1. Sc2AgGa [P4/mmm], (110) surface, 11.7 Å film: r2SCAN work function 3.78 eV